We ran PBEsol on r²SCAN+rVV10 geometries on rutile TiO2 with 2 Al for Ti and 1 O vacancy in 16 formula units (lowest arrangement found, (100) film at -1% biaxial strain, space group Cm, the ideal rutile cell's axes) (remark: not checked against measurements; the rutile cell can't hold a distortion that may lower it) and found that its mean Born dynamical charge of aluminum in the a direction is 3.94 e, its avg. Al Born effective charge (BEC, bb component) is 3.87 e, its ⟨Z*cc⟩ of Al is 3.46 e, its mean Born dynamical charge of titanium in the a direction is 5.55 e, its avg. Ti Born effective charge (BEC, bb component) is 5.39 e and its ⟨Z*cc⟩ of Ti is 7.12 e.

When rutile-structured TiO2 with 2 aluminum substituted for titanium and 1 missing oxygen atom per 8 formula units (lowest-energy configuration found, (110) film strained 50% of the way to the IrO2 lattice, space group Cm, ideal rutile axes with a ≤ b) is calculated with PBEsol on r²SCAN+rVV10 geometries (remark: not checked against measurements), the mean Born dynamical charge of aluminum in the a direction is 3.49 e, the avg. Al Born effective charge (BEC, bb component) is 3.49 e, the ⟨Z*cc⟩ of Al is 3.51 e, the mean Born dynamical charge of titanium in the a direction is 5.27 e, the avg. Ti Born effective charge (BEC, bb component) is 5.27 e and the ⟨Z*cc⟩ of Ti is 6.21 e.